| compound | space group | system | method | result |
|---|---|---|---|---|
| Ni2Ge3Si | Aem2 | at 6 GPa | MACE-MPA-0 (machine-learned potential) | V/N 14 A^3/atom |
| Hf2Ti2MoIr3 | I-4m2, no. 119 | +1% (001) biaxial strain | PET-MAD-S 1.6 (machine-learned potential) | V/N 16 A^3/atom |
| CoAl6 | R-3m, no. 166 | - | PET-OMat-S (machine-learned potential) | bulk modulus 91 GPa |
| LaFe2Sn | P6_3/mmc, no. 194 | in the LaFe2Ge lattice | HSE06 | net spin moment 1.0 Bohr magnetons per atom |